r2SCAN+rVV10 run on triclinic C13H24ClNO (#2) finished: effective mass of electrons at an angle of 7° to the crystallographic a axis = 12 m₀, electron m* at 17° relative to [1−1−1] = 37 m₀, electron m* at 2° relative to [01−1] = 44 m₀
r2SCAN+rVV10 run on monoclinic AgTeO2F (#11) finished: electron m* at 18° relative to [101] = 0.50 m₀, electron m* at 4° relative to [10−1] = 0.64 m₀, electron mass parallel to the b-axis = 0.94 m₀
r2SCAN+rVV10 run on triclinic C18H28N4O2S2Si (#2) finished: effective mass of electrons at an angle of 14° to the normal of the (100) plane = 4.5 m₀, effective electron mass at 19° to the b* axis = 12 m₀, effective electron mass at 11° to the c direction = 25 m₀
r2SCAN+rVV10 run on KLiHg2Br6 (R-3) finished: in-plane electron effective mass m*ab = 0.45 m₀, effective mass of electrons along the crystallographic c axis = 0.84 m₀
r2SCAN+U+rVV10 run on monoclinic C4H6CoO6 (#14) finished: electron m* at 21° relative to [10−1] = 48 m₀
r2SCAN+U run on GaTiV2O6 (R3) finished: in-plane electron effective mass m*ab = 4.3 m₀, effective mass of electrons along the crystallographic c axis = 44 m₀
r2SCAN+rVV10 run on FrGdZnTe3 (Cmcm) finished: electron effective mass along the a axis = 0.81 m₀, effective mass of electrons along the crystallographic c axis = 1.9 m₀, electron mass parallel to the b-axis = 8.2 m₀
r2SCAN+rVV10 run on rhombohedral CaSnI (#166) finished: in-plane electron effective mass m*ab = 0.22 m₀, effective mass of electrons along the crystallographic c axis = 50 m₀
r²SCAN run on monoclinic Cs3Cr2O8H (#15) finished: effective mass of electrons at an angle of 2° to the crystallographic a axis = 4.7 m₀, electron mass parallel to the b-axis = 12 m₀, me* at 2° from the ab-plane normal = 34 m₀
r²SCAN run on trigonal Tl2Ni3PtSe6 (#164) finished: in-plane electron effective mass m*ab = 0.35 m₀, effective mass of electrons along the crystallographic c axis = 0.99 m₀
r²SCAN run on monoclinic CsLi2(OH)3 (#11) finished: electron m* at 6° relative to [101] = 0.48 m₀, electron mass parallel to the b-axis = 0.53 m₀, electron m* at 6° relative to [10−1] = 0.56 m₀
r2SCAN+rVV10 run on C4H6N10 (P21/c) finished: effective mass of electrons at an angle of 4° to the normal of the (100) plane = 3.5 m₀, electron mass parallel to the b-axis = 9.1 m₀, effective electron mass at 4° to the c direction = 20 m₀
r2SCAN+rVV10 run on triclinic C26H31NO3 (#1) finished: effective mass of electrons at an angle of 2° to the crystallographic a axis = 1.8 m₀, electron m* at 15° relative to [01−1] = 24 m₀, electron m* at 10° relative to [011] = 46 m₀
r2SCAN+rVV10 run on VF5 (P212121) finished: electron effective mass along the a axis = 6.5 m₀, effective mass of electrons along the crystallographic c axis = 36 m₀
r²SCAN run on monoclinic Na2SrZn2S4 (#12) finished: electron mass parallel to the b-axis = 0.28 m₀, conduction-band effective mass normal to the (001) plane = 0.28 m₀, electron effective mass along the a axis = 0.35 m₀
r2SCAN+rVV10 run on monoclinic SbBO3 (#9) finished: effective electron mass at 5° to the c direction = 0.74 m₀, effective mass of electrons at an angle of 5° to the normal of the (100) plane = 1.4 m₀, electron mass parallel to the b-axis = 6.4 m₀
r²SCAN run on NaHoCr2O8 (I-4m2) finished: in-plane electron effective mass m*ab = 1.3 m₀, effective mass of electrons along the crystallographic c axis = 1.2 m₀
r2SCAN+U run on tetragonal Na2RaU2O7 (#139) finished: in-plane electron effective mass m*ab = 3.1 m₀
r2SCAN+U+rVV10 run on monoclinic K2LiVBr6 (#12) finished: electron mass parallel to the b-axis = 3.3 m₀, electron effective mass along the a axis = 10 m₀
r²SCAN run on monoclinic Zn3Mo2O9 (#11) finished: electron mass parallel to the b-axis = 4.5 m₀, effective electron mass at 18° to the c direction = 6.9 m₀, effective mass of electrons at an angle of 18° to the normal of the (100) plane = 9.1 m₀
r2SCAN+rVV10 run on monoclinic C10H16Br6In2P2 (#6) finished: electron mass parallel to the b-axis = 0.98 m₀, electron m* at 20° relative to [10−1] = 2.0 m₀, electron m* at 13° relative to [101] = 6.8 m₀
r²SCAN run on trigonal Cs2Sn(PO4)2 (#147) finished: in-plane electron effective mass m*ab = 0.60 m₀, effective mass of electrons along the crystallographic c axis = 0.65 m₀
r²SCAN run on KSb3O5 (P21/c) finished: electron m* at 8° relative to [101] = 1.5 m₀, electron mass parallel to the b-axis = 2.5 m₀, effective mass of electrons in the [10−1] direction = 2.7 m₀
r2SCAN+rVV10 run on monoclinic CsHgIBr2 (#11) finished: me* at 4° from the ab-plane normal = 0.37 m₀, effective mass of electrons at an angle of 4° to the crystallographic a axis = 0.49 m₀, electron mass parallel to the b-axis = 0.86 m₀